First-principles data

When Hf3Ni4Ge2Si2 (Immm) (metal: Li, role: anode) is calculated with r²SCAN, the average discharge voltage to a 0.05 V cutoff vs. Li metal is 0.20 V, the capacity for lithium uptake on discharge to 0.05 V is 207 mAh/g and the relative volume change upon reaction with lithium down to 0.05 V is 79 %. When MnSn2Te4 (R-3m) (metal: Li, role: anode) is calculated with r2SCAN+rVV10, the average discharge voltage to a 0.05 V cutoff vs. Li metal is 0.96 V, the capacity for lithium uptake on discharge to 0.05 V is 551 mAh/g and the relative volume change upon reaction with lithium down to 0.05 V is 127 %.